First-principles data

At the rigid-ion Morse (force field) level, cubic BaO3Zr (space group No. 221) (at 8 GPa, starting from the P4mm structure) shows an enthalpy relative to the Pm-3m structure of 0.00 meV/atom.